reaction CH₃OH* → CH₃O* + H* on Ru(0001) precovered with 1.3 hfac per nm², 1.59 nm² cell, hfac: hexafluoroacetylacetonate; harmonic transition-state theory on RPBE//rev-vdW-DF2 (remark: the barrier may be too high, as the path starts above the reactants' lowest state; any barrier to entering the layer is left out); log10 of the reactive sticking coefficient at 300 °C, neglecting site blocking by the layer -8.2